Calculated properties

At the r²SCAN level, Cu3TaS2Te2 (Cmm2) shows a density of 6.091 g/cm³, a mean distance to the nearest neighbour of 2.396 Å, a lattice constant a of 7.976 Å, a lattice constant b of 8.299 Å, a lattice constant c of 5.691 Å and a mean distance from the Ta site to its 2 nearest neighbours of 2.305 Å.
At the GGA-PBEsol level, AlNbO₆Pb₂ (No. 25) shows a bulk modulus of 158 GPa.